Simulation summary

Q: What does MACE-MPA-0 (machine-learned potential) give for HfZrSn2O8 (P2)?
A: The shear modulus (Hill average) is 69.69 GPa, the Young's modulus (Hill average) is 181.7 GPa, the Poisson's ratio (Hill average) is 0.304, the longitudinal speed of sound in a polycrystal is 5.926 km/s, the transverse speed of sound in a polycrystal is 3.147 km/s and the elastic Debye temperature is 451.3 K.